## TaCl$_5$(ads) → TaCl$_4$(ads) + Cl(ads) on TaSi$_2$(10$\bar{1}$2) (Si termination, Si precoverage 11.8 nm⁻²), 1.53 nm² cell
rev-vdW-DF2 results
d$_{TS}$(Ta-Cl), breaking bond: 3.73 Å
modulus of the imaginary harmonic frequency of the transition structure on a rigid slab: 19 1/cm
net Bader charge on the adsorbate in the activated complex: -0.62 e
ZPE difference between transition state and initial state: 0.00 eV